According to r²SCAN with spin–orbit coupling, PbVI4 (space group C2/m) has a magnetic anisotropy energy density of 0.019 MJ/m³.
According to r²SCAN with spin–orbit coupling, CrPt8 (space group I4/mmm) has a Cr orbital moment for magnetization along [110] of 0.148 μB.
According to r²SCAN+rVV10, Tl2HgSiSe4 (space group I-42m) has a η of the EFG at Tl of 0.37, a Hg-site Vzz of -14.0 ×10²¹ V/m², a η of the EFG at Hg of 0.00, an absolute value of eQV_zz/h at the mercury nucleus of 131 MHz and a max. NQR freq. (Hg) of 65.3 MHz.
According to r2SCAN meta-GGA, SrPtGa3 (space group Cmcm) has a Pt-site Vzz of 12.3 ×10²¹ V/m² and a η of the EFG at Pt of 0.24.
According to r2SCAN meta-GGA, Sr2AuGa3Sn4 (space group P-4m2) has an Au-site Vzz of -7.44 ×10²¹ V/m² and a η of the EFG at Au of 0.00.
At the r²SCAN+rVV10 level, C15H11N3O3 (space group Cc) shows an average net Bader charge per H atom of 0.16 e.
According to r²SCAN with HSE06 band edges, interstitial Sn in rutile SnO2 (space group P42/mnm) (in the growth that favours it most) (remark: further charges may be stable) has an E_f(q = +3, EF = E_VBM) of -2.67 eV and an E_f(q = +2, EF = E_VBM) of 0.04 eV.
According to r²SCAN with HSE06 band edges, a substitutional Cr impurity at the Sc site (Cr_Sc) in Au3ScO6 (space group P-1) (equilibrated with the crystal's decomposition phases) has an E_f(q = +2, EF = E_VBM) of 0.49 eV, an E_f(q = +1, EF = E_VBM) of 0.04 eV and an E_f(q = 0, EF = E_VBM) of 0.93 eV.
At the r2SCAN meta-GGA level, Na5Dy4Si4O16F (space group I-4) (at T = 300 K) shows a Cv-weighted anharmonic phonon linewidth as % of frequency of 3.1.
According to r2SCAN meta-GGA, ScTi2In (space group Ama2) has a Curie point Tc of 387 K, a magnetic transition temperature (MFA) of 619 K and a θCW of 471 K.
At the r2SCAN meta-GGA level, Fe–Co–B glass (50 at.% Fe, 36 at.% Co and 14 at.% B) (remark: a learned potential made the glass) shows a Young's modulus of elasticity of 149.176 GPa.
According to r²SCAN+rVV10, Sr8NiCu2 (space group C2/m) has a number of 3d electrons per nickel atom in filled states of 9.2, a centroid of the occupied Ni 3d PDOS (EF = 0) of -1.47 eV, a number of 3d electrons per copper atom in filled states of 9.9 and a centroid of the occupied Cu 3d PDOS (EF = 0) of -2.91 eV.
At the r²SCAN with spin–orbit coupling level, La12Co6Pd (space group Im-3) shows an orbital moment of La for c-axis magnetisation of -0.004 μB.
At the r²SCAN with HSE06 band edges level, a substitutional Co impurity at the Ca site (Co_Ca) in β-Ca3N2 shows a (-/0) defect level below the bottom of the conduction band of 0.16 eV.
At the r2SCAN meta-GGA level, 193Ir Mössbauer spectroscopy of Fe3Ir2 (space group C2/m) shows an Ir quadrupole splitting of -0.94 mm/s, an Ir-site Vzz of -6.03 ×10²¹ V/m² and a η of the EFG at Ir of 0.27.
At the r²SCAN with spin–orbit coupling level, ZnCrF6 (space group R-3) shows a magnetic anisotropy energy density of -0.61 MJ/m³ and an E_MCA of -0.36 meV per magnetic atom.